Simulation summary

HISS predicts that Ni_Hf in baddeleyite-type hafnia (μ_tot(q = +1) = 1 μB, μ_tot(q = 0) = 2 μB) (remark: the same atoms are lower as another defect; the spin is unsure; the host also self-traps holes; such barriers missed their lab check, and real ones can be far lower) has a classical hole trapping barrier from configuration-coordinate potential energy curves, defect charge 0 before capture of 0.04 eV and a Marcus activation energy for hole capture by the defect in charge state 0 of 0.04 eV.